{"compound": "AsGa₄P₂Sb", "space_group": "Cm, no. 8", "system": "(010) slab, film 4.0 angstroms in thickness", "method": "PBEsol", "electron affinity [eV]": 3.7}
{"compound": "Se₄TiZr", "space_group": "P2/m, no. 10", "system": "2D sheet, 2L", "method": "vdW-DF-C09", "remark": "doubtful: it includes the strain energy of another functional's geometry", "cleavage energy [J/m2]": 0.5}
{"compound": "AsCu₆Pt", "space_group": "Fm-3m, no. 225", "system": "Hg dopant on a Pt site, site fraction 1/4", "method": "PET-OMat-S (machine-learned potential)", "substitution energy [eV]": 1.4}
{"compound": "TaSbO5", "space_group": "Cc", "method": "mBJ", "hole mass (harmonic mean over directions) [m_e]": 4.275}